Within RPBE on PBEsol geometries, Zn on Mo's site at the 1/2⟨111⟩ screw dislocation in Mo (Im-3m) (Burgers vector 1/2⟨111⟩, line along ⟨111⟩, one defect per 8.1 Å of line) (remark: the same calculation in r2SCAN missed its lab check in other metals) is found to have a defect–dislocation interaction energy, with attraction counted as positive of 0.58 eV.